DFT results

Crystal & Case & Functional & Remark & Result \\
\hline
the fcc Cu(001) / 3.5 O atoms per nm² / fcc Cu(001) junction & listed from the bottom up, close-packed rows parallel & r²SCAN & an idealized interface & average QTAIM (Bader) charge of the interlayer O atoms -1.10 e; minimum O–Cu separation 1.94 Å \\
the fcc Rh(001) / 15.6 O atoms per nm² / fcc Rh(001) junction & listed from the bottom up, close-packed rows parallel & r²SCAN & an idealized interface & average QTAIM (Bader) charge of the interlayer O atoms -0.88 e; minimum O–Rh separation 1.92 Å \\
the Mo-terminated A15 Mo3Si(001) / 2.8 O atoms per nm² / Mo2Si-terminated A15 Mo3Si(001) junction & listed from the bottom up, close-packed rows parallel & r²SCAN & an idealized interface & average QTAIM (Bader) charge of the interlayer O atoms -1.33 e; minimum O–Si separation 1.68 Å; minimum O–Mo separation 1.98 Å \\
bcc W(110)/melt-quenched WO2/bcc W(110) junction with a WO2 thickness of about 7 Å & the lowest in energy of 3 small samples, listed from the bottom up, close-packed rows parallel & r²SCAN & a learned potential made the glass; the film has reacted with the leads & average QTAIM (Bader) charge of the interlayer O atoms -1.15 e; average QTAIM (Bader) charge of the interlayer W atoms 1.77 e \\
hcp Ru(0001) / 3.1 O atoms per nm² / CsCl-type RuAl(110) junction & listed from the bottom up, matched at 15:8 surface cells, strained by up to 2%, close-packed rows parallel & r²SCAN & an idealized interface & average QTAIM (Bader) charge of the interlayer O atoms -1.64 e; minimum O–Al separation 1.75 Å; minimum O–Ru separation 2.05 Å \\